Computed values

CCHCHCHC adsorbed on Ru(10-15) | RPBE//rev-vdW-DF2 (remark: the same calculation in rev-vdW-DF2 missed its lab check) | formation energy ΔE_f with respect to gaseous CH4 and H2 5.37 eV
interstitial H in amorphous InGaZnO4 of low density (4.75 g/cm³), mean over 3 sites with 1 In + 1 Ga + 1 Zn around the hydroxyl's O, Fermi level at the conduction band minimum, against ½H2 | HSE06 (remark: a learned potential made the glass; not checked against measurements) | formation energy of the defect in the +1 charge state -0.43 eV
Sc(CH3NCH2)(N(CH3)2)/Al3Sc(111) (Al/Sc termination) | rev-vdW-DF2 (remark: this method missed its lab check) | formation energy relative to Sc(s), CH4(g), NH3(g) and H2(g) 1.50 eV
CH3C(ads) on Mo(111) | RPBE//rev-vdW-DF2 (remark: the same calculation in rev-vdW-DF2 missed its lab check) | formation energy ΔE_f with respect to gaseous CH4 and H2 1.92 eV
H adatom on the Ir(111) surface with an initial Zn areal density of 15.5 nm⁻², 1.03 nm² cell | rev-vdW-DF2 (remark: this method missed its lab check on clean surfaces) | E_f [reference species: H2(g)] 0.41 eV | coverage-induced change in adsorption energy from the clean surface (positive if weaker) 0.91 eV
atomic H adsorbed on Rh(111) precovered with 2.0 CN per nm², 1.01 nm² cell | rev-vdW-DF2 (remark: this method missed its lab check on clean surfaces) | E_f [reference species: H2(g)] -0.48 eV | coverage-induced change in adsorption energy from the clean surface (positive if weaker) 0.04 eV
SiH3 on Si-terminated tetragonal MoSi2(112) in the presence of preadsorbed molybdenum (19.4 × 10¹⁴ atoms/cm²), 1.24 nm² cell | r2SCAN+rVV10//rev-vdW-DF2 (remark: the same calculation in rev-vdW-DF2 missed its lab check on clean surfaces; the surface itself rearranges; an adsorbed state may be short-lived) | formation energy ΔE_f with respect to gaseous SiH4 and H2 -3.01 eV | coverage-induced change in adsorption energy from the clean surface (positive if weaker) -2.16 eV